* Tl₂LiAgI₂Cl₂ (Pmm2): r²SCAN hole mass (harmonic mean over directions) 0.528 m_e
* Sr₂TeBr₂ (R3̄m), sheet, 2L: HSE06+D3 mean distance to the nearest neighbour 3.121 Å